Simulation summary

* amorphous Al2O3 with 7.2 OH per nm², reaction O-H* + APTES → O-Si(OEt)2(C3H8N)* + EtOH (APTES = (3-aminopropyl)triethoxysilane), 1.11 nm² cell: r2SCAN+rVV10 (remark: not checked against measurements; one patch of a glass that a learned potential made; the slab has a lower form) reaction energy (from the separated reactants to the adsorbed products) -2.79 eV, reaction energy (from the separated reactants to the separated products) -1.78 eV, reaction energy (from the separated reactants to the separated products, with the surface annealed) -2.04 eV, desorption energy of the gaseous product 1.00 eV
* wz-AlN:Zn,Ti with 16.7% Zn and 16.7% Ti as percentages of all cation sites, (0001) film at -1% biaxial strain, one quasi-random Al32Zn8Ti8N48 cell: r2SCAN+rVV10 (remark: not checked against measurements) lattice constant a 3.132 Å, lattice constant c 5.069 Å
* amorphous InGaZnO4, In atom (with a share of the trapped electrons; neighbours O at 2.11, 2.26, 2.26 and 2.30 Å; nearest metal Zn at 2.55 Å; 1.87 Å from the defect) at an O vacancy holding one H (charge -1; as H on metal; the missing O was bonded to 3 In and 1 Zn; nearest metals Zn at 1.6 Å, In at 1.9 Å, In at 2.4 Å, In at 2.4 Å and Ga at 3.5 Å): r2SCAN ΔSCF (remark: not checked against measurements; a learned potential made the glass; metals trap two of the electrons, and in HSE06 such forms are almost never as stable as charge +1; without the cell's charged background, about 0.2 eV higher per unit of positive charge) core-level In 3d binding-energy shift (relative to its element's mean in the defect-free film) -0.47 eV
* elementary step cyclo[CH(O)CHCHCHCHCH]* → cyclo[CCHCH(O)CHCHCH]* + H* on the Ru(0001) surface: rev-vdW-DF2 (remark: not checked against measurements) reaction energy (each species adsorbed separately) 0.31 eV
* gas-phase reaction YFCl2 → YCl2 + F: a collision-limit estimate on ωB97M(2)//PBE0-D3(BJ) (remark: not checked against measurements) log10 of an upper bound on the high-pressure rate constant in s⁻¹ (200 °C) -55.1, log10 of an upper bound on the high-pressure rate constant in s⁻¹ (300 °C) -42.6, log10 of an upper bound on the high-pressure rate constant in s⁻¹ (400 °C) -33.8
* gallium arsenide (GaAs), Pt on the Ga site, net spin 0 μB at charge -1 and 1 μB at charge -2: r²SCAN (remark: the spin is unsure) mass-weighted displacement ΔQ between the charge states (-1/-2) 4.65 amu^½ Å, largest displacement of an atom between the charge states (-1/-2) 0.18 Å
* OH-terminated α-quartz SiO2(0001) (geminal silanols, 9.7 OH/nm²), etch step (*O)SiF3 + HBr(g) → *OH + SiBrF3(g) (HBr breaking the last Si-O back bond; once the site has reacted with 1 HF), 1.44 nm² cell: transition-state theory on HSE06-D3(BJ)//r2SCAN+rVV10 (remark: r2SCAN+rVV10 missed its lab check on barriers) log10 of the rate of crossing the barrier in s⁻¹ (from the gas at 1 Torr, per free site, 25 °C) -21.9, log10 of the rate of crossing the barrier in s⁻¹ (from the gas at 1 Torr, per free site, 250 °C) -11.6, log10 of the rate of crossing the barrier in s⁻¹ (from the gas at 1 Torr, per free site, 600 °C) -6.1, log10 of the rate constant of crossing the barrier in s⁻¹ (from the adsorbed state, 25 °C) -15.6, log10 of the rate constant of crossing the barrier in s⁻¹ (from the adsorbed state, 250 °C) -3.7
* TiSi2 in Fddd, free-standing 0.79 nm diameter [001] nanowire, with a the shortest axis and c the longest, 30 atoms per repeat, as Ti10Si20: PBEsol on rescaled r2SCAN geometries (remark: partly reconstructed from the ideal cut) density of states at the Fermi level (broadened, with the Fermi level inside its gap) 0.170 states/(eV atom)
* gas-phase protolysis Rh(C2H4)2(acac) + HCOOH → Rh(C2H4)2(HCOO) + Hacac, Hacac: acetylacetone (enol), acac: acetylacetonate: transition-state theory with Eckart tunneling on r2SCAN-D4//ωB97X-D3(BJ) (remark: the same calculation in ωB97M-V missed its lab check on rates) log10 of the rate constant in cm³ molecule⁻¹ s⁻¹ (100 °C, high-pressure limit) -14.3, log10 of the rate constant in cm³ molecule⁻¹ s⁻¹ (200 °C, high-pressure limit) -13.4, log10 of the rate constant in cm³ molecule⁻¹ s⁻¹ (300 °C, high-pressure limit) -13.5, log10 of the rate constant in cm³ molecule⁻¹ s⁻¹ (400 °C, high-pressure limit) -13.6
* reaction SeI2(g) → SeI(g) + I(g): r2SCAN-D4//ωB97X-D3(BJ) (remark: not checked against measurements) bond dissociation energy at 0 K 1.51 eV
* reaction NbCp(CO)3* → Nb(CO)3* + (Cp)* on Si-terminated NbSi2(10-12): harmonic transition-state theory on rev-vdW-DF2 (remark: this method missed its lab check on barriers; the saddle has no imaginary mode on a rigid slab; the surface itself rearranges; the barrier may be too low, as DFT didn't follow the whole path; the barrier may be far too high, as the path may not begin at the reactant's lowest pose; DFT didn't follow the whole path) log10 of the backward rate constant in s⁻¹ (300 °C, per site at unit coverages) 1.0
* gas-phase reaction Al(CH3)3 + Si(OOH)(OSiH3)3 → Al(OOSi(OSiH3)3)(CH3)2 + CH4, second reactant: a molecular model of a hydroperoxide; surface modeled: silica: PW6B95-D3(BJ)//ωB97X-D3(BJ) (remark: not checked against measurements; another of the model's groups binds in the highest saddle, which may lie too low) activation enthalpy at 298 K (from separated reactants, singlet path) -48.3 kJ/mol